Zr(CH3NCH2)(N(CH3)2) adsorbed on Al-terminated D023-ZrAl3(110) by rev-vdW-DF2 => longest C-N bond length in the adsorbate 1.47 Å
amorphous indium gallium zinc oxide with an atomic ratio of In:Ga:Zn = 2:1:3, O atom (neighbours Ga at 1.87 Å (which has 4 O), Zn at 2.00 Å (4 O), Zn at 2.01 Å (4 O), In at 2.23 Å (3 O); 3.14 Å from the defect) at an O vacancy holding one H (charge -1; as H on metal; the missing O was bonded to 2 In and 2 Zn; nearest metals Zn at 1.8 Å, Zn at 1.9 Å, In at 2.4 Å, In at 3.1 Å and Zn at 3.5 Å) by LAK on r²SCAN geometries (remark: such values missed their lab check; a learned potential made the glass; the structure isn't a minimum in HSE06; it may ionize in a larger cell; metals trap two of the electrons, and in HSE06 such forms are almost never as stable as charge +1) => ¹⁷O quadrupole coupling C_Q (eQV_zz/h) -2.18 MHz, quadrupolar asymmetry parameter η$_{Q}$ 0.56
C vacancy near the interface of nitrided SiO$_{2}$ on the polar faces of 4H-SiC, 5.8 Å into the 4H-SiC from interface 2, the C face, (000-1), of 4H-SiC against nitrided SiO2, at a site bonded to 4 Si by TASK (remark: one site in one model; shallow levels aren't counted) => equilibrium defect charge at E$_{F}$ − E$_{V}$ = 0, referenced to the 4H-SiC valence band 2 e, q(E$_{F}$ = E$_{C}$), 4H-SiC -2 e
wurtzite GaN with Ca on 8.33% of the cation sites and Ti on 8.33% of the cation sites, (0001) film at 0% biaxial strain, one quasi-random Ga40Ca4Ti4N48 cell by r²SCAN+rVV10 => effective coordination number of N 3.8, average length of bonds to N 1.954 Å
monoclinic HfO$_{2}$($\bar{1}$11) with hydroxyl coverages of 2.3 OH/nm² (terminal) and 2.3 OH/nm² (bridging), reaction O-H* + Mn(EtCp)2 → O-Mn(EtCp)* + EtCpH (first ligand exchange), 1.31 nm² surface cell by r²SCAN+rVV10 (remark: this method missed its lab check on barriers; a lower path may exist; crowded by its periodic images) => E$_{a}$ (relative to the adsorbed state) 0.58 eV, reverse activation barrier measured from the adsorbed final state 0.53 eV
ruthenium aluminide (space group Pm$\bar{3}$m, #221), solute Ir atoms, chemical potentials bounded by the elemental phases or spontaneous vacancy formation, competing compounds not considered by optB86b-vdW on r²SCAN geometries (remark: the same calculation in r2SCAN missed its lab check) => activation energy for Ru-vacancy-mediated diffusion at equilibrium under Ru-rich conditions, referenced to the most stable site 4.17 eV, Al-rich equilibrium activation enthalpy of diffusion via V_Ru, with its most stable site as the zero of energy 2.91 eV
interstitial nitrogen just below the platinum (111) surface, least tightly bound of 5 adsorbed N per cell (10.6 per nm²), incorporated at its most favorable site up to 2.15 Å into the slab, with the others kept on the surface by BEEF-vdW on rescaled rev-vdW-DF2 geometries (remark: the same calculation in rev-vdW-DF2 missed its lab check on pure metals; reference state: metastable, as a structure with two adatoms bonded lies lower) => ΔE relative to on-surface N 0.16 eV
additional O atom in a-ZrB$_{2}$, in one simulation cell, at the energetically most favorable site, 2.07, 2.08, 2.08 and 2.10 Å from neighboring Zr atoms by r²SCAN (remark: a learned potential made the glass) => lowest of the three normal-mode frequencies of oxygen in a rigid host 431 cm-1, vibrational wavenumber of O in the frozen host (intermediate of three modes) 510 cm-1, highest of the three O vibrational frequencies with host atoms fixed 600 cm-1
alpha-silicon nitride, Re$_{Si}$, 6c Wyckoff site, 4 N neighbors, mean distance 1.74 Å by r²SCAN (remark: the spin is unsure) => local magnetic moment on the Re atom in charge state -4, within its PAW sphere 0.60 μB
gaseous Mo(EtCp)(CO), name: carbonyl(ethylcyclopentadienyl)molybdenum by binary-encounter-Bethe (BEB) theory on G0W0 levels//ωB97X-D3(BJ) (remark: not checked against measurements) => Maxwellian electron-impact ionization rate coefficient at T$_{e}$ = 2 eV 2.7e-15 m³/s, Maxwellian electron-impact ionization rate coefficient at T$_{e}$ = 3 eV 1.3e-14 m³/s, Maxwellian electron-impact ionization rate coefficient at T$_{e}$ = 5 eV 5.8e-14 m³/s, Maxwellian electron-impact ionization rate coefficient at T$_{e}$ = 10 eV 2.4e-13 m³/s
monolayer PtSe2 on a polar monolayer of α-In2Se3-type Al2Se3, 1×1 on 1×1 cells, the polar layer strained to fit, the polar layer's dipole towards PtSe2, which lies on its fourfold side by optB86b-vdW (remark: not checked against measurements) => PtSe$_{2}$ conduction band edge position versus the vacuum level outside the polar layer's bottom surface -6.054 eV
HfSiO4 (space group I41/amd), vanadium (V, which isn't a vacancy) on Hf's site, in its lowest form at each charge by DD-r²SCAN (remark: the supercell may bias an open shell's anisotropy; not checked against measurements) => algebraically smallest eigenvalue of P$_{ij}$, the elastic dipole tensor, in the 0 charge state (positive if the crystal expands) -13.7 eV, P$_{2}$ (q = 0), elastic dipole tensor eigenvalue with P$_{1}$ ≤ P$_{2}$ ≤ P$_{3}$ (positive for expansion) -11.6 eV, highest principal component of the elastic dipole tensor, P$_{max}$ (charge state 0, positive for expansion of the host) -11.6 eV
Si$_{0.5}$Ge$_{0.5}$(100) with OH and H coadsorbed at the Si and Ge sites, respectively, of every dimer, on alternate sides of the row, surface O atom (bonded to H, and to Al of the adsorbate; accepting an H bond from O; 0.6 Å above the adsorbate-free surface's top heavy atom) beside reacted AlMe3 (split into C2H7AlO (with OH from the slab, with no bond to the surface) and CH3 (on Si)), adsorbate coverage of 0.82 per nm² by r²SCAN ΔSCF on r²SCAN+rVV10 geometries (remark: its lab check passed, but had no case like this; one random arrangement of the alloy; other products may be lower) => O 1s core ionization energy (relative to the vacuum level of the surface with no adsorbate, calibrated using one experimental peak) 536.30 eV
C (space group Fd-3m), Zn on C's site, charge +1, spin 3/2, about Td symmetry, nucleus: C with 4 C at 1.53 to 1.54 Å, 3.72 Å from the atom with the most spin, mean of 12 alike by DD-PBE0 on HSE06 geometries => carbon-13 contact hyperfine coupling 1.44 MHz, ¹³C anisotropic hyperfine parameter b (A∥ = a + 2b) 0.57 MHz, ∫(ρ↑ − ρ↓) dV over the atom's Voronoi cell 0.010 electrons
aqueous Si(OSiH$_{3}$)F$_{2}$-OSiH$_{3}$ + HF$_{2}$⁻ reaction (Si–O cleavage, SiO$_{2}$ cluster model), etchant 1 mol dm⁻³, 1 additional explicit solvent water, associative mechanism by LC-ωPBE-D3(BJ)/SMD//B3LYP-D4 (remark: this method missed its lab check; with so few waters the separated reactants lie too high, so the etchant seems too reactive) => Gibbs free energy of the reactant complex relative to the separated reactants at 25 °C 26.5 kJ mol⁻¹, Gibbs free energy of the first transition state (Si-F bond formation) relative to the separated reactants at 25 °C 29.0 kJ mol⁻¹, Gibbs energy change from the separated reactants to the first intermediate (adduct) at 25 °C 7.9 kJ mol⁻¹, free energy of the second transition state (formation of the Si–O bond) relative to the isolated reactants at 25 °C 33.7 kJ mol⁻¹, relative free energy at 25 °C of the adduct formed as the second intermediate, with the sum of the isolated reactants set to zero 32.5 kJ mol⁻¹, Gibbs energy ΔG at 25 °C of the third TS referenced to the separated reactants (Si–O bond rupture accompanied by 2 hydrogen transfers) 46.5 kJ mol⁻¹
gaseous In(C5Me5), name: (pentamethylcyclopentadienyl)indium by G0W0@ωB97X-D3(BJ)//ωB97X-D3(BJ) (remark: not checked against measurements) => negative of the energy of occupied level 20 relative to vacuum, counted from the highest, degenerate levels grouped 26.6 eV
Ge(111) capped by a monolayer of Br, one on each topmost Ge, etch step Cl2(g) → Cl (on a further Br) + Cl (on a further Ge), with the surface's Ge-Br parted, which frees BrCl (the first reaction of Cl2 near the Ge-Ge back bond of (*Ge)3GeBr), 1.25 nm² surface cell by r²SCAN+rVV10 (remark: this method missed its lab check on barriers; another bond may react more easily) => activation energy E$_{a}$, referenced to the adsorbed state 2.20 eV, relative energy of the transition state, with the separated reactants as zero 2.02 eV, reverse barrier 2.52 eV, overall activation energy, taken as the largest climb from any state to a later one 2.20 eV
a-Ga$_{2}$O$_{3}$, O vacancy holding one H (charge 0; as H on metal; the missing O was bonded to 3 Ga; nearest metals Ga at 1.9 Å, Ga at 2.1 Å, Ga at 2.3 Å, Ga at 3.1 Å and Ga at 3.1 Å) by HSE06 on r²SCAN geometries (remark: not checked against measurements; a learned potential made the glass; this form is never the stable one in HSE06) => rms EPR linewidth ΔB$_{rms}$ (whole pattern, In, Ga and H hyperfine structure) 153.8 mT, second-moment width √M$_{2}$ of the full In, Ga and H ESR hyperfine envelope omitting the nucleus with the largest share of M$_{2}$ 18.3 mT, effective fraction of the ~180-atom cell over which the spin is delocalised (participation ratio) 0.026
ruthenium monosilicide (space group Pm$\bar{3}$m, #221), under (001)[100] shear, all other stress components relaxed by GGA-PBEsol (remark: past the first instability in r2SCAN) => shear force per unit deformed area at 35% shear strain 25.1 GPa
amorphous In-Ga-O with In:Ga = 2:1, O atom (bonded to 3 In and 1 Ga; 3.47 Å from the defect) at an O vacancy (charge +2; the missing O was bonded to 2 In and 1 Ga; nearest metals Ga at 2.0 Å, In at 2.3 Å, In at 2.6 Å, Ga at 2.9 Å and Ga at 3.7 Å) by r²SCAN (remark: not checked against measurements; a learned potential made the glass; without the cell's charged background, about 0.2 eV higher per unit of positive charge; with the core hole its sign may differ) => O 1s XPS binding energy shift (initial-state approximation) referenced to the mean of all O sites in the defect-free film -0.16 eV, initial-state chemical shift of the O 1s XPS binding energy from the same atom's defect-free value 0.05 eV
amorphous Ga-Zn-O with Ga:Zn = 5:1, O atom (bonded to 2 Ga and 1 Zn; 3.60 Å from the defect) at interstitial H (charge -1; as a hydroxyl; nearest metals Zn at 2.5 Å, Ga at 2.5 Å, Zn at 2.6 Å, Ga at 2.8 Å and Ga at 3.0 Å) by HSE06 on r²SCAN geometries (remark: such values missed their lab check; a learned potential made the glass; metals trap two of the electrons) => ¹⁷O quadrupole coupling C_Q (eQV_zz/h) 6.34 MHz
ordered Ga$_{0.5}$Al$_{0.5}$Sb (space group P$\bar{4}$m2, #115), Rh$_{Al}$, atomically ordered alloy by DD-RSH-CAM (remark: spin-orbit coupling matters here, and is left out; less sure for a partly filled d or f shell; a charge may not be stable) => transition level ε(−/2−) measured from the VBM 1.00 eV, transition level ε(−/2−) measured down from the CBM 0.16 eV
extra O atom at an interstitial site near the amorphous HfO$_{2}$/amorphous InGaZnO$_{4}$ interface, 1.1 Å into the amorphous HfO2 from interface 2, bonded to 1 Hf + 1 O + 1 Zn at charge +2, bonded to 3 Hf at charge -2 by r²SCAN (remark: one site in one model; the glass itself may hold the carrier; the same calculation in HSE06 missed its lab check) => (0/-2) charge transition level above the VBM of amorphous InGaZnO$_{4}$ 1.44 eV
Cu2O (space group Pn-3m), Cl on O's site next to N on O's site, charge 0, Cs symmetry, local vibrational mode: the highest of 2 found about its light atoms by RPBE at r²SCAN's lattice (remark: its lab check passed, but had no case like this; the structure may be metastable in r2SCAN) => harmonic wavenumber 696 cm-1
decomposition of HCOOH* to COOH* + H* on the (10$\bar{1}$5) surface of ruthenium precovered with ethylbenzene at 1.8 molecules per square nanometer, 1.69 nm² cell, PhEt: ethylbenzene by harmonic transition-state theory on optB88-vdW//rev-vdW-DF2 (remark: the same calculation in rev-vdW-DF2 missed its lab check on clean surfaces' barriers; the saddle is mainly another motion than the bond's breaking) => log10 of the reverse rate constant in s⁻¹ at 300 °C, per site at unit coverages 5.5
a P vacancy near the interface of Al2O3 on In-terminated InP(001), 2.0 Å into the InP from interface 1, the upper cation-terminated (001) face of InP against Al2O3, at a site bonded to 4 In by HSE (remark: one site in one model; includes a wider rearrangement of the stack; not converged with the cell's size; a charge may be bound only by the small cell; this method missed its lab check; includes rebonding) => Franck–Condon (vertical) charge transition level, 0 → -1, above the InP valence band edge 1.79 eV, relaxation energy after the vertical transition from charge 0 to -1 0.53 eV, Franck–Condon (vertical) charge transition level, -1 → 0, above the InP valence band edge 0.35 eV, relaxation energy after the vertical transition from charge -1 to 0 0.91 eV, mass-weighted displacement ΔQ between charge states 0 and -1 12.9 amu^½ Å
C on O's site with added H near the interface of amorphous SiO2 on β-Ga2O3(-201), 3.2 Å into the β-Ga2O3 from interface 1 by HISS (remark: one site in one model; a metastable level in HSE06; includes a wider rearrangement of the stack; the same calculation in HSE06 missed its lab check) => (+4/+3) charge-state transition level above the valence-band edge of β-Ga$_{2}$O$_{3}$ 1.82 eV, (+3/+2) charge-state transition level above the valence-band edge of β-Ga$_{2}$O$_{3}$ 4.29 eV
perovskite CaTiO$_{3}$:Nd,Al (3 Nd_Ca + 3 Al_Ti per 8 f.u.), one SQS realization, zero-stress geometry, s.g. P1, a ≤ b ≤ c in pseudocubic notation by r²SCAN+rVV10 (remark: not checked against measurements; the perovskite cell's tilts and polarity may come from its cation order; the cell is polar, so this may be a frozen ferroelectric's response; includes local shifts around the defects) => P$_{ion}$ (formal charges) 5.9 μC/cm2
isolated slab with 6 metal-atom layers built from bulk P42/nmc ZrO$_{2}$ in the (101) orientation, Miller indices based on a 3.6 × 3.6 × 5.2 Å unit cell, unpassivated, 2 Dy_Zr + 1 V_O per 45 Å² cell, Dy in the first subsurface cation layer by LDA on r²SCAN+rVV10 geometries (remark: not checked against measurements) => doping energy per Dy atom, bixbyite Dy$_{2}$O$_{3}$ source and m-ZrO$_{2}$ sink -0.623 eV per Dy, change in vacuum-level discontinuity on dopant incorporation (surface near the dopants minus remote surface) -0.94 eV
bare α-quartz SiO$_{2}$(0001) reconstructed with surface Si-O-Si bridges, band of the antisymmetric C-H stretch of CH3 bonded to N (the lower in wavenumber of 2 such; 2 modes per cell) at the reacting site after the step SiMe3(NMe2) → SiMe3* + NMe2*, cell area 1.4 nm² by r²SCAN+rVV10 (remark: not checked against measurements; the product may have lower forms) => surface-normal component of the infrared intensity per cell 14 km/mol
substitutional H at a lattice site 3.4 Å below the ferromagnetic Ni(100) surface, H sitting off-center within the vacancy, E$_{f}$ of the vacancy included by r²SCAN+rVV10 on rescaled rev-vdW-DF2 geometries (remark: the same calculation in rev-vdW-DF2 missed its lab check on pure metals) => E$_{f}$(H_Ni) with μ_H = ½ E(H$_{2}$, g) and μ_Ni from ferromagnetic bulk Ni 1.46 eV, seg. energy (ref. like site at depth 5.2 Å, negative favors this site) 0.06 eV
reaction MoH2(EtCp)2* → MoH2(EtCp)* + (EtCp)* on Mo(110) precovered with 9.1 O per nm², surface cell area 1.75 nm² by harmonic transition-state theory on rev-vdW-DF2 (remark: this method missed its lab check on clean surfaces' barriers; an adsorbate's ring lies on the surface, and has nearly left its metal; may be too fast, as any rise to the separated fragments isn't counted) => lg(k$_{fwd}$/s⁻¹) at 200 °C 9.6, lg(k$_{fwd}$/s⁻¹) at 300 °C 10.1, lg(k$_{fwd}$/s⁻¹) at 400 °C 10.4